{"formula": "LaVO4", "sg": "I41/a", "case": "(001) face", "xc": "r2SCAN", "E_ad (intact H2, r2SCAN) [eV]": -0.11}
{"formula": "La3PBr3", "sg": "I4132", "case": "(100) surface", "xc": "r2SCAN", "E_ad (intact H2, r2SCAN) [eV]": -0.19}
{"formula": "AlIrO4", "sg": "Cmmm", "case": "(010) face", "xc": "r2SCAN", "E_ad (intact H2, r2SCAN) [eV]": -0.12}
{"formula": "Ta3Sb", "sg": "Pm-3n", "case": "(211) face", "xc": "r2SCAN", "E_ad (intact H2, r2SCAN) [eV]": -0.50}
{"formula": "Y4C7", "sg": "P21/c", "case": "(10-2) face", "xc": "r2SCAN", "E_ad (intact H2, r2SCAN) [eV]": -0.16}
{"formula": "Zr5Sn3O", "sg": "P63/mcm", "case": "(11-22) face", "xc": "r2SCAN", "E_ad (intact H2, r2SCAN) [eV]": -0.56}
{"formula": "Zr2AlGe", "sg": "P21/m", "case": "(10-1) surface", "xc": "r2SCAN", "E_ad (intact H2, r2SCAN) [eV]": -0.34}
{"formula": "YZr2N3", "sg": "Immm", "case": "(103) face", "xc": "r2SCAN", "E_ad (intact H2, r2SCAN) [eV]": -0.10}